crystal	symmetry	case	method	result
La2Pd2Ag	Cmmm, No. 65	(001) in-plane biaxial strain of -1%	CHGNet 0.3.0 (machine-learned potential)	E_strain 0.994 meV/atom; direction-averaged in-plane stress σip (positive for tension) -0.650 GPa
Ir2Cu3Al3	P3m1, No. 156	(0001) in-plane biaxial strain of +1.5%	PET-OMAD-S (machine-learned potential)	E_strain 5.682 meV/atom; direction-averaged in-plane stress σip (positive for tension) 4.414 GPa
Sr4AuZn3	Pmm2	-2% biaxial strain in the (001) plane	PET-MAD-S 1.6 (machine-learned potential)	E_strain 1.192 meV/atom; direction-averaged in-plane stress σip (positive for tension) -0.350 GPa
B2Al2NP3	P3m1, No. 156	uniaxially strained by +1% along [11-20]	PET-OMat-S (machine-learned potential)	E_strain 0.812 meV/atom; applied uniaxial stress (σ > 0 for tension) 1.956 GPa
Xe	P6_3/mmc, No. 194	(0001) in-plane biaxial strain of -2.4%	r2SCAN+D3(BJ)	E_strain 1.856 meV/atom; direction-averaged in-plane stress σip (positive for tension) -0.220 GPa
RuAl2	Fddd	-1% biaxial strain in the (001) plane	optB86b-vdW	E_strain 3.260 meV/atom; direction-averaged in-plane stress σip (positive for tension) -3.774 GPa
InGaAl3Sb5	Cm, No. 8	(001) in-plane biaxial strain of +0.8%	PET-OMat-S+D3(BJ) (machine-learned potential)	E_strain 0.891 meV/atom; direction-averaged in-plane stress σip (positive for tension) 0.589 GPa
BaBF5	Pmn21	+0.5% biaxial strain in the (001) plane	DFT-PBEsol	E_strain -0.002 meV/atom; direction-averaged in-plane stress σip (positive for tension) 0.435 GPa
LiN3	R-3m, No. 166	sheared by +1.12% between the [0001] and [1-100] axes	DFT-r2SCAN	E_strain -0.082 meV/atom; stress in shear -0.210 GPa
SrRuO3	Imma, No. 74	(010) in-plane biaxial strain of -1%	PET-OMat-S (machine-learned potential)	E_strain 2.988 meV/atom; direction-averaged in-plane stress σip (positive for tension) -3.739 GPa
Sn8S4SeTe3	C2/m	+1% uniaxial strain along [001]	DFT-PBEsol	E_strain 0.437 meV/atom; applied uniaxial stress (σ > 0 for tension) 0.547 GPa
UNi4Al	F-43m	+3% biaxial strain in the (001) plane	DFT-PBEsol	E_strain 15.27 meV/atom; direction-averaged in-plane stress σip (positive for tension) 5.931 GPa